Calculated properties

When the gas-phase dissociative electron attachment e⁻ + Mo(NtBu)2Cl2 → Mo(NtBu)2Cl⁻ + Cl is calculated with ωB97M-V//ωB97X-D3(BJ) (remark: not checked against measurements; far from the other functionals), the thermochemical threshold energy at 0 K is 2.36 eV.
We ran DD-PBE0 on HSE06 geometries on the V(Ga)-N(As) complex in ZB gallium arsenide (charge -2, spin 1/2, about C1 symmetry, nucleus: Ga with 4 As at 2.47 to 2.50 Å, 5.77 Å from the atom with the most spin) and found that its net spin on the atom (in its Voronoi cell) is 0.034 electrons.
When thermal ALD of RhAl on Al/Rh-terminated RhAl(110) from Rh(CH2CHCH2)(CO)2, then AlCl3, then H2 (doses: 10 Pa for 2 s then 100 Pa for 10 s then 100 Pa for 10 s, with 5 s purges) is calculated with a mean-field microkinetic model on RPBE//rev-vdW-DF2 (worse than guessing on published processes) (remark: this model missed its lab check; the model has no sink for the precursor's carbon, so any that stays limits growth; no growth of RhAl, with solid C favoured; that may be false, as this functional puts deposition too far uphill; not yet steady), the net Al growth per cycle (100 °C) is 0.00 atoms/nm² and the net Rh growth per cycle (100 °C) is 0.094 atoms/nm².
We ran r²SCAN-D4//ωB97X-D3(BJ) on vapor-phase CHF=CH splitting into neutral C2HF and H fragments (parent molecule: 2-fluorovinyl radical) (remark: not checked against measurements) and found that its bond dissociation energy at 0 K is 2.32 eV.